According to r2SCAN+rVV10, Pca2₁ Hf<sub>0.5</sub>Zr<sub>0.5</sub>O<sub>2</sub> with 3.12% Be on cation sites, compensated by vacancies on 1.56% of O sites ((001) film at -2% biaxial strain, one quasi-random Zr16Hf15BeO63 cell) has a mean Bader charge of Be of 1.76 e, a mean Bader charge of Hf of 2.72 e, a mean Bader charge of Zr of 2.68 e and a mean Bader charge of O of -1.36 e. According to r2SCAN+rVV10, tetragonal (P42/nmc) ZrO2 with Be on 3.12% of the cation sites and compensating vacancies on 1.56% of the O sites (clamped to the polar phase's (111) plane at +2% biaxial strain, in its own lowest orientation, one quasi-random Zr31BeO63 cell) (remark: the tetragonal cell is distorted, and is tetragonal only on average) has a mean Bader charge of Be of 1.77 e, a mean Bader charge of Zr of 2.69 e and a mean Bader charge of O of -1.35 e.